Compound  Space group  Method  Result  measured
Cs2Rh2Sn3O10  C2/m, #12  r²SCAN  mass density 6.86 g/cm3; cohesive energy per atom 4.53 eV/atom  -
hexagonal lithium zinc antimonide  P6_3mc, #186  r²SCAN  mass density 5.31 g/cm3; energy relative to the most stable decomposition products -45 meV per atom; cohesive energy per atom 2.32 eV/atom  density = 5.222 g/cm³ (GaGeLi type)